{"formula": "Al₆As₄PSb", "sg": "Cm, No. 8", "xc": "r²SCAN", "volume [Å³/atom]": 23.5}
{"formula": "wurtzite CdTe (112̄0)", "sg": "P6₃mc, No. 186", "case": "4.6-Å-thick slab", "xc": "revPBE+D3(BJ)", "ionization potential [eV]": 5.46, "observed": "CdTe (F-43m): ionisation energy 5.72 eV"}